Simulation summary

ClF$_5$ (chlorine pentafluoride) [I4] by DFT (r2SCAN) → ΔE$_f$ -0.66 eV/atom
Rb$_2$NaYBr$_6$ [Fm-3m] by hybrid DFT (HSE06) → calculated smallest direct band-gap energy E$_g$,dir 5.39 eV
Re$_2$H [P-3m1] by DFT-PBE → density ρ 19.61 g/cm^3, decomposition energy ΔE$_d$ (compound minus competing phases) 20 meV/atom, cohesive energy (E$_{coh}$) 5.96 eV/atom, total DOS at the Fermi energy 0.40 per eV per atom
CaAu$_4$In [Cmmm] by DFT (r2SCAN) → density ρ 12.25 g/cm^3, decomposition energy ΔE$_d$ (compound minus competing phases) 62 meV/atom, cohesive energy (E$_{coh}$) 3.49 eV/atom, total DOS at the Fermi energy 0.45 per eV per atom
BaSrSnO$_4$ [P4/nmm] by DFT (r2SCAN) → V/N 15.6 Å³/atom
orthorhombic molybdenum nickel boride by DFT (r2SCAN) → ΔE$_f$ -0.50 eV/atom
Rb$_3$ScBr$_4$Cl$_2$ [C2/c] by DFT-PBE → ΔE$_f$ -1.90 eV/atom
ErNiSi$_2$ [Cmcm] by DFT (r2SCAN) (remark: 4f moments left out) → net spin moment 0.00 μB per atom